silica (SiO2) in Ibam, No. 72; GGA-PBEsol; CBM effective mass: 0.50 m_0 [measured: SiO2 (amorphous): electron mass = 0.5 m_e (film, tunnelling effective mass, thermally grown thin oxide, Fowler-Nordheim tunnelling)]
SnVS4 in P21/c, No. 14; PBEsol+DMFT; maximum long-time d-shell magnetic moment in the paramagnetic phase: 1.378 Bohr magnetons; maximum short-time (τ = 0) d-shell moment: 2.178 Bohr magnetons; quasi-particle mass in units of the bare band mass: 3.038
ZnCuHf in P31m, No. 157, substitutional Mg impurity at the Zn site, 1 out of 9; r2SCAN+D3(BJ)-ATM; mean density of states in a window of roughly ±0.4 eV centred on EF: 0.565 states/eV per atom
CV2 in Pbcn, No. 60, (001) slab, film 7.5 angstroms in thickness; r²SCAN; mean density of states in a window of roughly ±0.2 eV centred on EF: 0.559 states/eV per atom
Ti5TaO12 in C2/m, No. 12, substitutional S impurity at the O site (site 2 of 5), 1 out of 24; r2SCAN+D3(BJ); ΔE_sub: 4.65 eV
CaTiSeO6 in P312; HSE06; cell parameter a: 4.984 angstrom; unit-cell edge length c: 5.022 angstrom; mass per unit volume: 4.041 g/cm³; average nearest-neighbor distance ⟨dNN⟩: 1.874 angstrom; average distance d_avg from Ti to the 6 nearest atoms: 1.948 angstrom
PbSnSSe in Cm; HSE06; cell parameter a: 7.345 angstrom; length of lattice vector b: 12.68 angstrom; unit-cell edge length c: 7.457 angstrom; mass per unit volume: 6.612 g/cm³; average nearest-neighbor distance ⟨dNN⟩: 2.822 angstrom; β (conventional cell): 108.6 deg
ordered Hg0.6Zn0.4Te in R3m, No. 160; r2SCAN+D4; formation energy: -0.31 eV per atom
LaCu2P2 in I4/mmm; GGA-PBEsol; minimum optical phonon frequency ω_min at the Γ point (imaginary modes negative): 106.9 1/cm
La2Mg in Cmcm, No. 63, (001) slab, film 8.6 angstroms in thickness; HSE12s (remark: doubtful: the cells may differ in a second way, such as a distortion that only some of them made, so their differences needn't come from the stated change); work function Φ: 3.08 eV
IrCoTa2Ge2 in Cmm2, No. 35; optPBE-vdW (remark: doubtful: it includes the strain energy of another functional's geometry); mixing enthalpy with respect to P-43m TaCoGe and P-43m TaIrGe: 16.04 meV atom⁻¹
NiRuY2 in P4/mmm, No. 123, substitutional Ca impurity at the Y site, 1 out of 16; HSE06; mean density of states in a window of roughly ±0.4 eV centred on EF: 0.312 states/eV per atom
BaAuIn2Si in I4mm; PET-MAD-S 1.6 (machine-learned potential); formation energy: -0.57 eV per atom
Sb2Te5, neutral vacant Sb site in a sheet, Sb-rich environment, 35 atoms per supercell; GGA-PBEsol; E_form: 1.13 eV
Zn9Sc2Ca in C2/m, No. 12; r²SCAN; mean density of states in a window of roughly ±0.4 eV centred on EF: 0.525 states/eV per atom
ZrCo2BSi in I4mm, Al substituting for B, 1 in 5; PET-OMAD-S (machine-learned potential); ΔE_sub: 1.22 eV